{"compound": "Mg3 S2 Se1 Te1 Zn1", "space_group": "No. 25", "method": "r2SCAN", "me* [m_0]": 0.25}
{"compound": "Mo1 N2 Zn1", "space_group": "No. 186", "system": "+3% equibiaxial strain in (10-10), other strain components zero", "method": "r2SCAN+rVV10", "density of states within about 0.2 eV of the Fermi energy [states/eV per atom]": 0.035, "strain energy [meV atom⁻¹]": 36.79, "mean in-plane normal stress in the tension-positive convention [GPa]": 17.38}